Calculated properties

crystal & space group & system & theory & result \\
\hline
NiMn2Cr2Se6 & C2/m & - & r2SCAN meta-GGA & average volume per atom 19.8 Å^3/atom \\
Cs2AgAuO2 & Imm2 & - & r2SCAN meta-GGA & magnetic moment per atom 0.00 μB/atom \\
LiCaF3 & Cmcm & - & HSE06 hybrid DFT & theoretical minimum direct energy gap 10.43 eV \\
La5Mg & P-62m & - & r2SCAN meta-GGA & theoretical bandgap energy 0.00 eV \\
Ag5Fe3Ga2S10 & Pm & - & r2SCAN meta-GGA & average volume per atom 21.1 Å^3/atom \\
Na2V4O9 & P4/n & - & r2SCAN+U+rVV10 & formation energy -2.36 eV/atom \\
K2LiFe3Se4 & Cm & - & r2SCAN meta-GGA & magnetic moment per atom 0.00 μB/atom \\
(POCl3)(PO2Cl3) & P1 & - & r2SCAN+D4 & average volume per atom 24.4 Å^3/atom \\
LiSiON & Iba2 & - & HSE06 hybrid DFT & theoretical minimum direct energy gap 7.20 eV \\
Be2BP2 & P2/m & - & r2SCAN meta-GGA & average volume per atom 13.3 Å^3/atom \\
Nb2I7Br & Pc & no spin & r2SCAN+rVV10 & formation energy -0.61 eV/atom \\
Sr2HoWO6 & C2/m & - & r2SCAN+U & formation energy -3.17 eV/atom \\